Crystal  Symmetry  Case  Theory  Remark  Zr 3d BE shift vs. pristine crystal [eV]  Initial-state contribution to the Zr 3d core-level shift relative to the perfect crystal [eV]  Screening contribution to the Zr 3d binding-energy shift with respect to the pristine crystal [eV]
monoclinic ZrO2  P21/c  W substitutional on Zr, charge +2, atom: Zr with 7 O at 2.04 to 2.22 Å, 4.0 Å from the defect  r²SCAN ΔSCF  such values missed their lab check, which had only other elements  0.49  0.50  -0.01